Calculations on the reaction O-Co(iPr-amd)* + H2O → O-Co(OH)* + HiPr-amd (co-reactant's ligand exchange; following O-H* + Co(iPr-amd)2 → O-Co(iPr-amd)* + HiPr-amd; the grafted Co is bonded to one O and one OH of the surface; iPr-amd = N,N'-diisopropylacetamidinato) on α-cristobalite SiO2(101) with single silanols (one OH per surface Si) at 4.9 per nm² (1.63 nm² slab cell) with transition-state theory on rev-vdW-DF2//r2SCAN+rVV10 (remark: r2SCAN+rVV10 missed its lab check on barriers; a lower path may exist; the products lie above the transition state; the reference surface isn't in its lowest form; the reference surface relaxed to a lower form) yield a log10 of the rate constant in s⁻¹ from the adsorbed state at 100 °C of 9.8, a log10 of the rate constant in s⁻¹ from the adsorbed state at 200 °C of 10.4, a log10 of the rate constant in s⁻¹ from the adsorbed state at 300 °C of 10.9 and a log10 of the rate constant in s⁻¹ from the adsorbed state at 400 °C of 11.1.